First-principles data

With r²SCAN+rVV10, we obtain for the Zn_{Ni} defect (next to 4 Co and 8 Ni) in CoNi₆Cu (P4/mmm, tetragonal) (substituted fraction x = 1/24) a substitution energy of -0.11 eV. Calculations on the Sc_{Nb} defect (14-fold site) in Nb₄W₂Mo₃ (P3̄m1, trigonal) (substituted fraction x = 1/16) with BLYP (remark: doubtful: it includes the strain energy of another functional's geometry) yield a substitution energy of 0.60 eV.